{"formula": "AlCoHf", "sg": "P31m, no. 157", "case": "Hf_Al×, 27-atom cell", "xc": "r²SCAN", "mean radial displacement of the defect's first coordination shell (positive outward) [Å]": 0.054, "largest host-atom relaxation distance [Å]": 0.145}
{"formula": "Ba2ZrGeO6", "sg": "Fm-3m", "case": "neutral Zr vacancy, 40-atom cell", "xc": "r²SCAN", "mean radial displacement of the defect's first coordination shell (positive outward) [Å]": 0.142, "largest host-atom relaxation distance [Å]": 0.142}